Computed values

optB88-vdW run on TaIr in Cmcm finished: DOS within ~0.2 eV of E_F = 0.627 states/eV per atom, average band velocity magnitude at E_F = 4.123 10⁵ m/s
HSE03+SOC run on Pt3Ir3GeSi2 in P-62m, #189 finished: DOS within ~0.2 eV of E_F = 0.547 states/eV per atom